Calculated properties

kawazulite (Bi₂SeTe₂)
functional: rVV10
Voigt–Reuss–Hill shear modulus: 19.67 GPa
Young's modulus (Voigt–Reuss–Hill average): 49.64 GPa
C11: 72.22 GPa
C12: 20.04 GPa
C13: 23.80 GPa
C33: 41.64 GPa

LaSc₃O₆ [R3̄]
functional: PBEsol
ΔE_f: -3.48 eV per atom

CsRbOsO₄ [I4̄], I4̄-ordered, unlike-pair fraction 100%
functional: B1WC
computed band-gap energy: 2.48 eV

DyAgCu₄ [F4̄3m], +2% biaxial (111) strain at constant perpendicular cell length
functional: HSE06
remark: doubtful: the cells may be in different spin or electronic states, so their differences needn't come from the stated change
average DOS within approximately ±0.2 eV of the Fermi level: 0.401 states/eV per atom
spin polarization around the Fermi energy: -25.12 %
maximum local spin moment: 5.110 Bohr magnetons

Pd3Ag6Sn2Bi [P3m1]
functional: HSE06
V/N: 18.6 Å3/atom

LaSc2O4 [Cmcm]
functional: r²SCAN
average DOS within approximately ±0.4 eV of the Fermi level: 0.263 states/eV per atom
Voigt–Reuss–Hill shear modulus: 88.63 GPa
Young's modulus (Voigt–Reuss–Hill average): 226.6 GPa
Hill-averaged Poisson ratio: 0.278
isotropic aggregate V_P: 7.272 km s⁻¹
v_t (polycrystal): 4.030 km s⁻¹

Pt₅Ni₂ [I4/mmm], +1.5% [110] uniaxial strain, lateral dimensions fixed
functional: PBEsol
mean nearest-neighbour (NN) spacing: 2.608 Å
shortest Pt–X distance (X in the first shell): 2.581 Å
longest Pt–neighbour distance in the first coordination sphere: 3.139 Å

YPd₅Te [P4/mmm]
functional: BEEF-vdW
V/N: 19.2 Å3/atom

ScTiFe₂C [P4/mmm]
functional: PET-OMat-S (machine-learned potential)
Voigt–Reuss–Hill shear modulus: 46.18 GPa
Young's modulus (Voigt–Reuss–Hill average): 125.0 GPa
C11: 235.2 GPa
C12: 131.6 GPa
C13: 67.67 GPa
C33: 278.3 GPa

Pt2Pd3 [I4/mmm]
functional: HSE06
V/N: 14.9 Å3/atom

HfSn3SSe7 [P3m1]
functional: SevenNet-l3i5+D3(BJ) (machine-learned potential)
ΔE_f: -0.63 eV per atom

MoTa₂Nb₄ [C2/m]
functional: MS0
computed band-gap energy: 0.00 eV

Si₂HCl₅ [P2₁/c], uniaxially strained by +2.4% along [001]
functional: PBE0
computed band-gap energy: 6.87 eV

IrRhSi₂ [P2₁/m], +1% biaxial (010) strain at constant perpendicular cell length
functional: optB88-vdW
remark: doubtful: the average over energy may be far from the value at the Fermi level itself, and can even change the other way
average DOS within approximately ±0.2 eV of the Fermi level: 0.344 states/eV per atom

LaCoSn6 [P4/mmm]
functional: r²SCAN+rVV10
V/N: 25.9 Å3/atom

RuCu₆Pd₂ [Immm]
functional: PET-OMat-S (machine-learned potential)
V/N: 12.9 Å3/atom